Q: What does HSE06-D3(BJ)//r²SCAN+rVV10 with a CCSD(T) cluster correction give for the etch step (*O)3SiF + HF(g) + H2O(g) → (*O)2SiF2 + *OH + H2O(g) (HF breaking the Si-O back bond, with H2O as the proton's relay; biaxially strained by +2%) on α-cristobalite SiO2(101) slab terminated by 4.9 single Si–OH groups per nm² of surface (1.70 nm² slab model) (remark: r2SCAN+rVV10 missed its lab check on barriers; a higher saddle may lie on the way; a lower path may exist)?
A: The forward barrier from the adsorbed state is 1.38 eV, the TS energy relative to isolated reactants is 0.20 eV and the reverse activation energy relative to the adsorbed products is 0.71 eV.